DFT results

With r²SCAN+rVV10, we obtain for the etch step (*Si)SiH2F + H2O(g) → *SiH + SiH2F(OH)(g) (H2O breaking the last Si-Si back bond) on H/Si(111) at a coverage of one H on every top-layer Si atom (A_cell = 1.15 nm²) a difference in outward supercell dipole between the transition state and the starting surface (TS minus surface) of 0.29 e Å, a charge q on the reacting O at the TS geometry by Hirshfeld partitioning of -0.14 e, a charge q on the reacting H at the TS geometry by Hirshfeld partitioning of 0.09 e and a Δμ per cell along the outward normal (final minus initial surface, any gaseous product removed) of 0.07 e Å.